- cesium strontium bromide (space group Cm): DFT-LDA m_e* 0.33 m₀
- Al2C6Ta7Ti (space group P3m1), -1% biaxial strain in the (0001) plane: r2SCAN meta-GGA N(E) within ~0.4 eV of E_F 0.243 states/eV per atom, E(ε) − E(0) 4.204 meV per atom, average in-plane stress (σ_xx + σ_yy)/2 (tensile > 0) -5.264 GPa
- HfTi3O8 (space group Cmmm), +3% biaxial strain in the (100) plane: r2SCAN meta-GGA atomic volume 11.5 Å^3/atom
- Sr2ZrTiO6 (space group Pmm2): DFT (PBEsol) atomic volume 13.1 Å^3/atom
- lithium borocarbide (space group P63/mmc): MACE-MPA-0 (machine-learned potential) E_f -0.42 eV atom⁻¹
- MgAc4HgGe2 (space group R-3m): DFT (PBEsol) theoretical bandgap 0.00 eV
- rocksalt lead monoselenide (space group Fm-3m), +1% biaxial strain in the (111) plane: DFT (PBE) (remark: without LO-TO splitting) highest Γ-point phonon frequency 33 cm^-1; vs experimental value: unstrained PbSe (NaCl type, Fm-3m): zone-centre TO phonon 44 cm⁻¹ (77 K)
- ZrSi5N8 (space group I-4): DFT (PBE) (remark: doubtful) m_e* 0.44 m₀
- Ge6Ta2W (space group C222), -1.5% uniaxial strain along [100]: DFT (PBE) a-axis length 4.884 Å, length of lattice vector b 8.687 Å, lattice constant c 6.773 Å, density 11.34 g/cm^3, average nearest-neighbour interatomic distance 2.658 Å, distance from tungsten to the closest atom in its first coordination shell 2.656 Å
- AlIn3N6Sc2 (space group P31m), on the lattice of In3AlGa2N6: PBE0 theoretical minimum vertical band gap 3.551 eV
- CdZr2 (space group I4/mmm): DFT (PBEsol) E_f -0.14 eV atom⁻¹
- GeHf2Si3V2 (space group Pm): PET-MAD-S 1.6 (machine-learned potential) atomic volume 15.3 Å^3/atom